orthorhombic stannous chlorofluoride (SnClF) in Aem2 by DFT-HSE06 → calculated smallest direct gap 4.55 eV